crystal	space group	system	theory	remark	atomic volume [Å^3/atom]
PdCl4	I4_1md	-	rev-vdW-DF2	-	22.2
Ba2WO5	Pnma	-	DFT (PBEsol)	-	15.0
Mg3ZnO4	Pm-3m	under biaxial strain of +1% in the (001) plane	N12	-	9.3
SrPtPb3	I4mm	5 GPa	rev-vdW-DF2	-	28.5
MgAg2	C2/c	-	PET-MAD-S 1.6 (machine-learned potential)	-	17.8
NaLiCa2AsP	Pmm2	superlattice, 1/1 stacking	r2SCAN meta-GGA	-	25.2
SnPbGe2CSi3	Pm	-	optB88-vdW	-	22.8
TaPt2Ni	I4/mmm	-	EAM (force field)	doubtful: it relaxed to a cell whose proportions differ from the given one's by over 8%	14.4
YHBrI	P6_3mc	-	rVV10	-	24.6
Cd2Hg3Se5	R3m	-	Stillinger-Weber (force field)	-	28.0
Ca2SbAu	I4/mmm	-	r2SCAN+D3(BJ)	-	25.5
FeRu3	C2/m	-	DFT (PBEsol)	not the ground state	12.7